| Formula | Symmetry | System | Method | Remark | Result | measured |
|---|---|---|---|---|---|---|
| Sc7Al8TaF48 | P-1 | - | r2SCAN | - | rigidity modulus 29 GPa; elastic modulus (E) 62 GPa | - |
| Nb₁₆NiRu₈B₁₆ (niobium nickel ruthenium boride) | P1, no. 1 | ISPIN = 1 | r2SCAN | - | heat of formation -0.58 eV/atom | - |
| Zr-Cu-Sn compound ZrCuSn₂ | P4/nmm, no. 129 | - | r2SCAN | - | mass density 8.11 g/cm^3; E_compound − E_competing phases -5 meV atom⁻¹; cohesion energy 4.33 eV/atom; total density of states (TDOS) at EF 0.48 per eV per atom | - |
| zinc blende BeS(110) | F4̄3m, no. 216 | - | band alignment in G0W0 (on r2SCAN's bands) | - | E_vac − E_VBM at the G0W0 level 7.87 eV; E_vac − E_CBM (G_0W_0) 3.00 eV; G0W0 valence band offset (hole barrier) from rutile TiO₂ -0.30 eV; lower of the G0W0 electron and hole injection barriers from rutile TiO₂ -0.30 eV; G0W0 electron injection barrier from rutile TiO₂ at the most stable face 1.79 eV | - |
| Ba₂₄MnSi₇O₄₀(100) | I4̄m2, no. 119 | - | r2SCAN | - | surface energy 1.01 J m-2 | - |
| CaNb₃O₆ (calcium niobium oxide) | Immm, no. 71 | (101) slab | r2SCAN | - | ionization energy 3.22 eV | - |
| Y₅Ir₂O₁₂ (yttrium iridium oxide) | C2/m, no. 12 | - | r2SCAN+rVV10 | - | mass density 6.80 g/cm^3; E_compound − E_competing phases 13 meV atom⁻¹; cohesion energy 6.66 eV/atom | - |
| Sb₂Se₃(0001) | P3̄m1, no. 164 | - | r2SCAN+rVV10 | - | surface energy 0.15 J m-2 | - |
| α-Mg₂GeO₄ | - | - | an optimally tuned hybrid with spin-orbit coupling | - | computed energy gap 6.97 eV | Mg2GeO4 (spinel, Fd-3m): optical gap 5.1 eV (film, spectroscopic ellipsometry) |
| Ti₈Si₈C | Pm, no. 6 | ISPIN = 1 | r2SCAN | - | heat of formation -0.64 eV/atom | - |
| Ti3Si | P63/mmc | - | r2SCAN | - | mean atomic volume 15.4 A^3/atom | - |
| Sr-Au-Cd compound Sr₄AuCd₃ | P4/mmm, no. 123 | - | r2SCAN | - | heat of formation -0.44 eV/atom | - |
| monoclinic Ba₂BiTaO₆ | - | - | r2SCAN | - | K0 137 GPa | - |
| ZnGaON | Pmc2₁, no. 26 | - | HSE06 | - | computed energy gap 2.67 eV | - |
| Pd₂S₃ (palladium sulfide) | Pmmn, no. 59 | - | optB86b-vdW | - | magnetization M 0.00 μB/atom | - |
| C15 SrPt₂(311) | - | - | r2SCAN | - | electron work function 3.28 eV | - |
| Ni₃RhGe₄ (nickel rhodium germanide) | P2₁/m, no. 11 | - | r2SCAN | - | mean atomic volume 13.8 A^3/atom | - |
| Cu₂Al₂Se₃S | C2, no. 5 | - | r2SCAN+rVV10 | - | mean atomic volume 20.5 A^3/atom | - |
| BiMg₂O₂(AsO₄) | Cmcm, no. 63 | (130) slab | band alignment in G0W0 (on r2SCAN's bands) | about 0.6 eV more on a face of like energy | E_vac − E_VBM at the G0W0 level 8.35 eV; E_vac − E_CBM (G_0W_0) 2.52 eV; G0W0 hole injection barrier from GaAs at the lowest-energy surface 2.62 eV | - |
| SrNiIn4 | Cmcm | - | r2SCAN+rVV10, with faces that a learned potential relaxed and DFT didn't | - | E_form of a 5 nm particle from MLFF-relaxed slabs not re-relaxed in DFT -0.231 eV/atom | - |
| Cd₃₁TiO₁₆Te₁₆ | C2, no. 5 | - | r2SCAN | - | computed energy gap 0.00 eV | - |
| Ti-Re-Zn compound Ti₂ReZn | Fm3̄m, no. 225 | - | r2SCAN | - | magnetization M 0.00 μB/atom | - |
| HP-Bi2O3 | P31c | - | r2SCAN, averaged at 300 K, over all directions | - | ⟨mh*⟩ 1.85 m0 | - |
| Sr₇CaMn₄Sb₄O₂₄ | I4̄, no. 82 | - | HSE06 | the magnetic order is undecided | site magnetic moment (max.) 3.29 μ_B; saturation magnetization 0.38 T; energy change from FM to the most stable non-FM ordering 0.0 meV per magnetic atom | - |
| Ba₄Cu₂O₇ (barium copper oxide) | Cmmm, no. 65 | - | HSE06 | - | computed energy gap 1.99 eV | - |
| YInSe₃ (yttrium indium selenide) | Cmc2₁, no. 36 | (010) slab | band alignment in G0W0 (on r2SCAN's bands) | - | E_vac − E_VBM at the G0W0 level 7.19 eV; depth of the G0W0 conduction band minimum below the vacuum level at the most stable surface 4.58 eV | - |
| Fe-Ir compound FeIr₅ | C2/m, no. 12 | - | revTPSS | - | heat of formation -0.03 eV/atom | - |
| Mn-Co-Al compound Mn₂CoAl | F4̄3m, no. 216 | - | r2SCAN | - | mean atomic volume 12.4 A^3/atom | - |
| CaZn₇Ni₈O₁₆ (calcium zinc nickel oxide) | R3̄m, no. 166 | - | r2SCAN+U | - | computed energy gap 2.31 eV | - |
| Sc₂NbCrC₃ (scandium niobium chromium carbide) | C2/m, no. 12 | - | r2SCAN | - | rigidity modulus 108 GPa; elastic modulus (E) 261 GPa | - |
| ordered inverse spinel Mn₂TiO₄(001) | - | - | r2SCAN+U | - | adsorption energy of atomic hydrogen on a surface anion 0.20 eV | - |
| YCuTe₂ (yttrium copper telluride) | P2/m, no. 10 | - | r2SCAN | - | heat of formation -1.07 eV/atom | - |